NaRuBiSbO6 [R3], -1.2% biaxial strain in the (0001) plane / DFT-r2SCAN / net spin moment: 0.10 μB per atom
tetragonal Al4Co5Fe [P4/mmm], at 20 GPa / DFT-PBEsol / unit-cell parameter a: 2.745 Å / c lattice constant: 13.68 Å / ρ_calc: 7.384 g/cm^3 / ⟨dNN⟩: 2.369 Å / minimum first-shell distance around Al: 2.375 Å / first-shell Al bond distance (max.): 2.390 Å
trigonal Hg2SrP2 [P-3m1] / DFT-r2SCAN / cell volume per atom: 24.4 Å³ per atom
rhombohedral AlCu3Ni3Pt [R3m] / EAM (force field) (remark: without LO-TO splitting) / highest Γ-point phonon frequency: 313 cm^-1
Ir2HgGa [Fm-3m] / DFT-PBEsol (remark: doubtful) / 589 nm reflectivity: 48.57 % / refractive index at 589 nm: 2.937 / optical constant k at λ = 589 nm: 2.710
monoclinic Ag2Ca3AsP3 [Cm] / DFT-HSE06 / D(E) averaged from about 0.2 eV below to about 0.2 eV above EF: 0.344 states/eV per atom
tetragonal Al5SiS4 [I4/m], at 4 GPa / DFT-PBEsol / dilatation ΔV/V: -4.394 %
tetragonal NiCo8 [I4/mmm] / r²SCAN+rVV10 / cell volume per atom: 10.7 Å³ per atom
orthorhombic AgCuC4N6 [Amm2], +2% biaxial strain in the (001) plane / DFT-PBEsol / calculated Eg (direct): 2.396 eV
HP1-SiS2 [P2_1/c] / r²SCAN+rVV10 / effective mass of electrons: 0.65 m_0
tetragonal ZnAuY4 [P4/mmm] / DFT-HSE06 (remark: doubtful: it includes the strain energy of another functional's geometry) / ΔHf: -0.41 eV per atom
Ca2PI [P3m1] / PET-OMat-S+D3(BJ) (machine-learned potential) / C11: 59.66 GPa / C12: 19.95 GPa / C13: 21.44 GPa / C33: 71.65 GPa / C44: -7.02 GPa
monoclinic Ti2Al2O7 [C2/c] / SevenNet-l3i5 (machine-learned potential) (remark: doubtful: it relaxed to a cell whose proportions differ from the given one's by over 8%) / ΔHf: -3.00 eV per atom
AuAgC4P4 [P2/c] / DFT-PBEsol / ΔHf: 1.29 eV per atom
orthorhombic ordered Sn0.5Ge0.5Se0.5Te0.5 [Pmmm], at 2 GPa / PET-MAD-S 1.6 (machine-learned potential) / cell volume per atom: 26.4 Å³ per atom
Rb2TlBr3 [Immm] / PET-OMat-S (machine-learned potential) / ΔHf: -1.58 eV per atom